DFT results

When Co2O(SO4) [C2/m] is calculated with a test of r2SCAN's magnetic order (no splitting calculated), the HSE06 mean altermagnetic band splitting is 0.000 eV.
We ran r2SCAN+U on the cobalt iron oxide CoFe2O4 [Imma] and found that its maximum magnetic moment on an individual atom is 3.96 μB, its magnetisation μ0M is 0.47 T and its energetic preference for ferromagnetism over the lowest-lying alternative ordering is -206 meV per magnetic atom. In the lab, CoFe2O4 (inverse spinel, Fd-3m) shows a saturation magnetisation of 0.5 T (298 K).
We ran HSE06 hybrid DFT on K12BiInSn4O18 [Cm] and found that its theoretical electronic band gap Eg with SOC included is 2.88 eV.
We ran r2SCAN+rVV10 on ordered Sn0.5Si0.5O2 [P2] and found that its net magnetization is 0.00 μ_B/atom.
When CaY2O4 [Fd-3m] is calculated with diffusion Monte Carlo on cohesion (with LDA's fixed nodes), the DMC atomization energy per atom is 6.74 eV/atom.
We ran r2SCAN+U on the B1 MnO(100) surface and found that its valence band maximum below the vacuum level is 4.28 eV.
When the (100) surface of RbRa4B3N6 [Im-3m] is calculated with r2SCAN meta-GGA, the surface energy γ is 0.62 J m-2.
When Al(N3)3 [R-3] is calculated with r2SCAN meta-GGA, the formation energy is 0.23 eV/atom.